Simulation summary

crystal & symmetry & system & theory & remark & result \\
\hline
monoclinic ordered In$_{0.25}$Ga$_{0.75}$As & #6 & neutral In interstitial (In$_{\mathrm{i}}$), 32-atom cell, chemical potentials of the pure elements & rMS-RPBEl & doubtful: it includes the strain energy of another functional's geometry & defect formation enthalpy ΔH$_f$ 2.7 eV \\
orthorhombic SrHfO$_3$ & #62 & Hf-site In (InHf), sublattice concentration 1/8 & DFT (PBEsol) & - & substitutional energy 8.0 eV \\